crystal, symmetry, case, method, result
aluminum thallium sulfate, #164, "(01-14) facet, 2 O termination above O", r2SCAN, energy of occupied surface states above the valence band maximum 0.33 eV; energy of the lowest unoccupied surface state below the CBM 3.71 eV; mean in-plane tensile surface stress 0.5 N/m
LuRu3O9, #11, "(100) facet, 2 O (out of 3 O) termination above 2 Ru, O, O (out of 3 O) and 2 O", r2SCAN, energy of occupied surface states above the valence band maximum 0.26 eV; mean in-plane tensile surface stress -0.5 N/m